Computed values

compound, symmetry, theory, result
Cs2Ge3Br8, C2/m, r2SCAN+rVV10, "b-axis hole mass mh,b 2.5 m0; hole effective mass at 28° from [101] 6.9 m0; hole effective mass at 17° from [10−1] 48 m0"
La3BeSbS7, P6_3, DFT (r2SCAN), ab-plane hole mass 4.4 m0; c-axis hole effective mass 0.80 m0